First-principles data

Formula & Space group & System & Functional & Remark & Upper cutoff frequency for 50% of the cumulative phonon thermal conductivity [THz] & Phonon mean free path ℓ at which the normalised accumulated κ is 50% [nm] \\
\hline
4H-SiC & P63mc & Zn on C's site, 4H polytype, hexagonal (h) C site, neutral, 2 unpaired electrons, 1e20 defects/cm³, 300 K, relaxation-time approximation & PBEsol (partly with r2SCAN force constants) + T-matrix and Boltzmann transport & the same calculation in r2SCAN missed its lab check; leaves out scattering by the defect's spin or reorientation; may not be converged in the phonon mesh; from a small supercell, whose images affect the defect strongly; sensitive to a small gap between the defect's levels & 2.0 & 980 \\